Co3Ni4 (space group Immm) by r²SCAN => net magnetization 1.2 Bohr magnetons per atom
triclinic Al2 Cu2 O5 (space group P-1, #2) by r²SCAN => net magnetization 0.0 Bohr magnetons per atom
Al3TiO6 (space group P1) by r2SCAN+U => net magnetization 0.0 Bohr magnetons per atom
monoclinic Al2 Ge1 Se6 Zn1 (space group P2, #3) by r2SCAN+rVV10 => net magnetization 0.0 Bohr magnetons per atom
orthorhombic Mg1 O4 Sr3 (space group Pnnm, #58) by r2SCAN+U => net magnetization 0.0 Bohr magnetons per atom
PbRhO3 (space group Fd-3m) by r²SCAN => net magnetization 0.0 Bohr magnetons per atom
orthorhombic Be3 Mn1 (space group Pmmn, #59) by r²SCAN => net magnetization 0.0 Bohr magnetons per atom
SrCuSb2O5 (space group P-31m) by r²SCAN => net magnetization 0.0 Bohr magnetons per atom
orthorhombic Ag1 Br3 Hg1 (space group Pmn21, #31) by r2SCAN+rVV10 => net magnetization 0.0 Bohr magnetons per atom
tetragonal Ca2 Ga1 N4 Nb1 (space group I-4, #82) by r²SCAN => net magnetization 0.0 Bohr magnetons per atom
YAg2ScO4 (space group P21/m) by r²SCAN => net magnetization 0.0 Bohr magnetons per atom
orthorhombic Ga2 Ir2 Th3 (space group Immm, #71) by r²SCAN => net magnetization 0.0 Bohr magnetons per atom
monoclinic Mo2 O7 Sn1 (space group C2/c, #15) by r2SCAN+rVV10 (remark: the magnetic order is undecided) => net magnetization 0.0 Bohr magnetons per atom
orthorhombic O5 Ru2 Zn1 (space group Pmn21, #31) by r²SCAN => net magnetization 0.0 Bohr magnetons per atom
Lu2NiO4 (space group P21/c) by r2SCAN+U => net magnetization 0.0 Bohr magnetons per atom
orthorhombic Ag2 O5 Zn2 (space group Pna21, #33) by r2SCAN+rVV10 => net magnetization 0.0 Bohr magnetons per atom
Cs2Se (space group P42/mnm) by r²SCAN => net magnetization 0.0 Bohr magnetons per atom
cubic Ca1 Mg1 Si1 (space group F-43m, #216) by r²SCAN => net magnetization 0.0 Bohr magnetons per atom
tetragonal O1 S3 Sn2 (space group I41/acd, #142) by r2SCAN+rVV10 => net magnetization 0.0 Bohr magnetons per atom
CuSc2O4 (space group P21/m) by r²SCAN => net magnetization 0.0 Bohr magnetons per atom
CaMnNbN3 (space group Cc) by r²SCAN => net magnetization 0.0 Bohr magnetons per atom
trigonal C6 Si2 Sn1 Ti9 (space group P-3m1, #164) by r²SCAN => net magnetization 0.0 Bohr magnetons per atom
monoclinic Al1 Ga1 Se2 Te1 (space group Cc, #9) by r2SCAN+rVV10 => net magnetization 0.0 Bohr magnetons per atom
orthorhombic Fe1 La2 Sn4 (space group Amm2, #38) by r²SCAN => net magnetization 0.0 Bohr magnetons per atom
cubic Cr1 N4 Ti3 (space group Pm-3m, #221) by r²SCAN => net magnetization 0.3 Bohr magnetons per atom
monoclinic I4 O3 Ta2 (space group C2/m, #12) by r2SCAN+D4 => net magnetization 0.0 Bohr magnetons per atom
tetragonal Hg1 O2 Rb2 (space group I4/mmm, #139) by r²SCAN => net magnetization 0.0 Bohr magnetons per atom
triclinic Br4 Cl1 Mo1 (space group P-1, #2) by r2SCAN+U+rVV10 => net magnetization 0.2 Bohr magnetons per atom
cubic Ga2 Ge7 (space group P-43m, #215) by r²SCAN => net magnetization 0.0 Bohr magnetons per atom
orthorhombic As3 Rh4 (space group Pnma, #62) by r²SCAN => net magnetization 0.0 Bohr magnetons per atom
cubic Ga1 In7 P8 (space group F-43m, #216) by r2SCAN+rVV10 => net magnetization 0.0 Bohr magnetons per atom
hexagonal B1 Co4 La1 (space group P6/mmm, #191) by r²SCAN => net magnetization 0.7 Bohr magnetons per atom; vs experimental value: saturation moment per atom = 0.533 μB (CeCo4B type)